Calculated properties

Dy8H [P-3m1] / r²SCAN / cell volume per atom: 28.4 Å³/atom
KPt2Ga [P-3m1] / r²SCAN / calculated density: 7.73 g/cm^3 / atomization energy per atom: 4.08 eV/atom / density of states at the Fermi level: 0.42 per eV per atom
Heusler ScNi2Al (110), non-spin-polarized / r²SCAN / surface energy γ: 1.62 J/m²
Pb2WO5 [C2/m] / r²SCAN / E_form: -1.87 eV/atom